Simulation summary

Co1 Mn5 (P-62m, no. 189) | PBEsol+DMFT | maximum long-time d-shell magnetic moment in the paramagnetic phase 0.389 Bohr magnetons | maximum instantaneous local moment of a d shell 2.063 Bohr magnetons | effective mass enhancement 1.505
(001) Ba4 Bi2 S1 surface (C2/m, no. 12), 8.4 Å film | WC (remark: doubtful: it includes the strain energy of another functional's geometry) | surface formation energy 0.48 J m⁻²
(11-20) Ni1 Pd2 Sc4 Zn1 surface (R-3m, no. 166), 11.5 Å film | HSE03 | mean density of states in a window of roughly ±0.2 eV centred on EF 0.658 states/eV per atom
Al1 B1 N2 (P3m1, no. 156), neutral V_N center (next to 1 B), 36-atom cell | PBE0 | calculated largest Eg near the Fermi energy 2.832 eV | calculated gap between the highest occupied and lowest unoccupied levels 2.424 eV | net μ_spin per cell 1 Bohr magnetons | maximum local spin moment 0.277 Bohr magnetons
ordered RbMg0.5Zn0.5F3 (P4/mmm, no. 123), Ga_Zn center, 1 in 4 | GW (G₀W₀@HSE06) | calculated largest Eg near the Fermi energy 5.302 eV | calculated gap between the highest occupied and lowest unoccupied levels 3.521 eV
ordered Mg0.5Zn0.5Se0.75Te0.25 (Cm, no. 8), neutral V_Zn center (next to 4 Se), 32-atom cell | HSE06 | calculated largest Eg near the Fermi energy 2.614 eV | calculated gap between the highest occupied and lowest unoccupied levels 0.000 eV
Co3 Si1 Ti2 (P6_3/mmc, no. 194), Hf_Ti center, 1 in 12 | PBEsol | substitution energy -0.04 eV
Ge1 Si13 (R3m, no. 160) | LAK (remark: doubtful: it includes the strain energy of another functional's geometry) | heat of formation 0.01 eV atom⁻¹
La4 Ni1 Pd3 Zn2 (Cm, no. 8) | PBEsol | average distance d_avg from Ni to the 10 nearest atoms 2.898 Å | average distance d_avg from Pd to the 10 nearest atoms 2.943 Å
Ge2 Mo3 Si4 (C2, no. 5) | PBEsol | heat of formation -0.43 eV atom⁻¹
(110) Rh1 Zn1 surface (Pm-3m, no. 221), 14.7 Å film | r²SCAN | E_vac − EF 4.85 eV
ZrTa2Pt2Se10 (P3m1), neutral Cu interstitial, 45-atom cell, from the pure elements | r2SCAN+D3(BJ) | formation energy 0.25 eV
(110) Cu2 Pd1 Ti2 surface (P4/nmm, no. 129), 9.0 Å film | r2SCAN+SOC | E_vac − EF 4.49 eV
S2 Te1 Zn3 (P6_3mc, no. 186) | PBEsol (remark: doubtful: the gap is so narrow that the bands may be inverted) | electron effective mass 0.11 m0
Gd2Ti2O7 pyrochlore | PBEsol | lattice parameter along the a axis 10.12 Å; vs experimental value: a = 10.182 Å (pyrochlore)
CsRbK2Pt2Te4 (C2) | TPSS (remark: doubtful) | electron effective mass 0.45 m0
(11-20) Ge1 Rh1 Ti1 surface (P6_3/mmc, no. 194), 8.6 Å film | PBEsol | mean density of states in a window of roughly ±0.2 eV centred on EF 0.828 states/eV per atom
C1 Fe1 Y2 Zn1 (P4/mmm, no. 123), neutral Y_Zn center, 30-atom cell, from the pure elements | BLYP (remark: doubtful: it includes the strain energy of another functional's geometry) | formation energy 2.81 eV
Rb2MnHgCl6 (R-3) | r²SCAN (remark: not the ground state) | lattice parameter along the a axis 7.324 Å | c-axis lattice parameter 17.64 Å
ordered GaP0.6Sb0.4 (Imm2, no. 44) | HSE06 | heat of formation -0.36 eV atom⁻¹
C2 La3 Si2 (I4/mmm, no. 139) | HSE06 | mean density of states in a window of roughly ±0.2 eV centred on EF 0.564 states/eV per atom
Ag5 Cu1 (P4/mmm, no. 123), neutral V_Cu center, 24-atom cell, Cu-rich | r²SCAN | formation energy 0.43 eV
VPdS2 (P-6m2) | PBEsol | mean density of states in a window of roughly ±0.2 eV centred on EF 0.539 states/eV per atom | average vF 3.184 10⁵ m/s | Hill shear modulus 60.87 GPa | isotropic Young's modulus in the Voigt–Reuss–Hill (VRH) scheme 158.1 GPa | elastic stiffness constant C11 185.9 GPa | elastic stiffness constant C12 59.03 GPa
Ga2 Pd1 Si1 Sr1 (C2, no. 5) | HISS | calculated E_gap 0.00 eV
Au1 Ga2 In1 La1, thin (100)-oriented layer, about 9 Å thick ({100} on the underlying tetragonal axes) | PBEsol | lattice parameter along the a axis 4.463 Å | b 11.14 Å | mean distance to the closest neighbouring atom 2.732 Å | thickness excluding van der Waals radii 7.155 Å
(11-20) Co2 La6 Rh1 surface (P-31m, no. 162), 10.4 Å film | AM05 | mean density of states in a window of roughly ±0.2 eV centred on EF 0.946 states/eV per atom
wurtzite CdSe (P63mc), (10-10) surface, 7.5 Å film | r²SCAN | E_vac − E_VBM 5.96 eV; vs experimental value: CdSe (wurtzite, P63mc): ionisation energy 6.5 eV
(110) Ru5 Si4 Ta1 surface (P4/mmm, no. 123), 4.1 Å film | SOGGA | mean density of states in a window of roughly ±0.2 eV centred on EF 0.862 states/eV per atom
ordered PbSe0.75Te0.25 (P4/mmm, no. 123) | HSE12 | calculated largest Eg near the Fermi energy 0.739 eV | calculated gap between the highest occupied and lowest unoccupied levels 0.739 eV
Mo2CoB2, (100) film, about 11 Å thick | HSE06 | calculated E_gap 0.00 eV
Hg1 I4 Sn1 Tl2 (C2/m, no. 12), Mg_Tl center, 8.33% Mg | r²SCAN | lattice parameter along the a axis 14.21 Å | b 4.787 Å | c-axis lattice parameter 9.964 Å | avg. dopant–NN distance (8 neighbors) 3.455 Å | relative change in volume per atom -0.761 %
(11-20) S2 Se1 Zn3 surface (P3m1, no. 156), 3.9 Å film | HSE06@PBE | calculated minimum direct energy gap 3.826 eV